Computed values

formula; symmetry; system; method; remark; result
Cu3Au-type CdPt3 (111); -; d_slab = 4.6 Å; GGA-PBEsol; -; surface formation energy 1.54 J/m2
quartz (SiO2); P3221, no. 154; (0001) facet, d_slab = 16.4 Å; GGA-PBEsol; -; "mean nearest-neighbour (NN) spacing 1.606 Å; geometric slab thickness excluding atomic radii 15.47 Å; minimum interatomic distance 1.525 Å"
In3AlGa2N6; P31m; -; LAK; doubtful: it includes the strain energy of another functional's geometry; mixing energy relative to InAlN2 and InGaN2 in the P3m1 structure -1.214 meV per atom
B1 InN (001); -; d_slab = 4.7 Å; RPBE; -; work function Φ 4.10 eV
Pb3S2Se (11-20); P-3m1, no. 164; d_slab = 8.4 Å; GGA-PBEsol; -; conduction band minimum below the vacuum level 3.47 eV
InGa2Al2Sb5; R3m; Sn substituting for Sb (next to 1 Al and 3 Ga), 1 in 20; GGA-PBE; -; "unit-cell parameter a 4.446 Å; c-axis length 54.82 Å; average distance from the dopant site to its 4 nearest neighbors 2.670 Å; volume change per atom -0.119 %"
Ti4AuZn; C2/m, no. 12; -; optB88-vdW; -; calculated bandgap energy 0.00 eV
GaScO3 (100); C2/m, no. 12; d_slab = 12.7 Å; DFT-LDA; -; conduction band minimum below the vacuum level 3.55 eV